DFT results

Q: What does optB88-vdW//r2SCAN+rVV10 give for (cyclopentadienyl)trimethoxohafnium adsorbed on amorphous SiO2 film surface with an areal OH density of 4.1/nm² (1.45 nm² supercell) (remark: not checked against measurements; one patch of a glass that a learned potential made; the slab has a lower form)?
A: The molecular adsorption energy (negative if bound) is -1.67 eV.

Task: estimate the optB88-vdW//r2SCAN+rVV10 result for bis(tert-butylimido)bis(dimethylamido)molybdenum adsorbed on a full inhibitor layer of pyridine (bound by pyridine → C5H4N* + ½ H2; 4.7 per nm²), less one molecule per cell, on clean (110) surface of tungsten (1.48 nm² supercell) (remark: not checked against measurements).
Answer: molecular adsorption energy (negative if bound) -1.24 eV

Q: What does rev-vdW-DF2//r2SCAN+rVV10 give for HfCl4 adsorbed on a full inhibitor layer of trimethoxy(propyl)silane (bound by Si(nPr)(OMe)3 + H* → SiC5H13O2* + CH4O; 2.5 per nm²), less one molecule per cell, on amorphous HfO2 film surface with an areal OH density of 6.7/nm² (1.19 nm² supercell) (remark: not checked against measurements; includes a rearrangement of the surface; one patch of a glass that a learned potential made)?
A: The molecular adsorption energy (negative if bound) is -1.47 eV.

Task: estimate the optB88-vdW//r2SCAN+rVV10 result for MoO2Cl2 adsorbed on a full inhibitor layer of hexanethiol (bound by HexSH → C6H13S* + ½ H2; 5.6 per nm²), less one molecule per cell, on pristine (100) surface of TiN (1.78 nm² supercell) (remark: not checked against measurements).
Answer: molecular adsorption energy (negative if bound) -2.97 eV